Simulation summary

Compound; Symmetry; System; Method; Remark; Result; measured
ilmenite-type MnNiO₃; R-3, rhombohedral; uniaxial strain ε = +3% along [1-100]; DFT-PBE; not the ground state; "length of lattice vector a 5.060 Å; c lattice constant 13.53 Å; crystal density 5.474 g/cc; average nearest-neighbour interatomic distance 1.940 Å; distance from manganese to the closest atom in its first coordination shell 1.916 Å; maximum distance from Mn to its first-shell neighbors 1.965 Å"; unstrained MnNiO3 (ilmenite, R-3): a = 4.905 Å (298 K)
Na2MnVF7; Imma; -; PBE+U; -; maximum local spin moment 4.670 μB; -
NaLaHf₂O₆; I-42m, tetragonal; -; DFT-PBEsol; doubtful; average electron effective mass 1.19 m_0; -
Mn₂Fe₃Co₃; Pmm2, orthorhombic; uniaxial strain ε = +2.4% along [100]; DFT-PBEsol; doubtful; theoretical bandgap energy 0.00 eV; -
hcp Cu; -; under 3 GPa pressure; DFT-PBE; without LO-TO splitting; highest-frequency Γ mode without LO–TO splitting 281 cm⁻¹; -
WC; Fm-3m; -; r²SCAN+D3(BJ)-ATM+SOC; without LO-TO splitting; highest-frequency Γ mode without LO–TO splitting 389 cm⁻¹; -
SnSi₃Ge₄; Amm2, orthorhombic; under 4 GPa pressure; PET-MAD-S 1.6 (machine-learned potential); -; average volume per atom 22.0 A^3/atom; -
BaSrFeBiO₆; F-43m, cubic; +1.2% (001) biaxial strain; DFT (LDA); not the ground state; maximum local spin moment 2.480 μB; -
LaSnAlTiO6; F-43m; -2.4% uniaxial strain along [001]; DFT-PBEsol; -; "mh* (harmonic average over directions) 0.559 m_0; strain energy 5.531 meV atom⁻¹; applied uniaxial stress (σ > 0 for tension) -6.549 GPa"; -
LaScNiO₄; I4mm, tetragonal; under 6 GPa pressure; DFT-PBEsol; -; "length of lattice vector a 3.630 Å; c lattice constant 11.93 Å; crystal density 6.476 g/cc; average nearest-neighbour interatomic distance 1.964 Å; distance from scandium to the closest atom in its first coordination shell 2.023 Å; maximum distance from Sc to its first-shell neighbors 2.023 Å"; -
CuIn; Pm-3m, cubic; -; WC; doubtful; mean Fermi velocity ⟨vF⟩ 11.66 10⁵ m/s; -
Sc₂YN₃; Immm, orthorhombic; -; DFT-r2SCAN; -; formation energy per atom -2.06 eV per atom; -
K₃TaNb₂O₉; Cm, monoclinic; +3% (001) biaxial strain, out-of-plane dimension fixed; DFT-PBEsol; -; "average nearest-neighbour interatomic distance 2.077 Å; distance from oxygen to the closest atom in its first coordination shell 1.874 Å; maximum distance from O to its first-shell neighbors 2.268 Å"; -
CuAu-ordered AlGaN₂; P-4m2, tetragonal; -; r²SCAN+rVV10; -; theoretical minimum direct energy gap 3.127 eV; -
GeSi₅C₅Sn; Pm, monoclinic; -; PBE+D3(BJ); -; average DOS within approximately ±0.4 eV of the Fermi level 0.108 states/eV per atom; -
BaGdSi₄; Immm, orthorhombic; -1% (010) biaxial strain; SevenNet-0 (machine-learned potential); doubtful: it relaxed to a cell whose proportions differ from the given one's by over 8%; "strain energy 1.179 meV atom⁻¹; average of the two in-plane principal stresses (tension taken as positive) -0.853 GPa"; -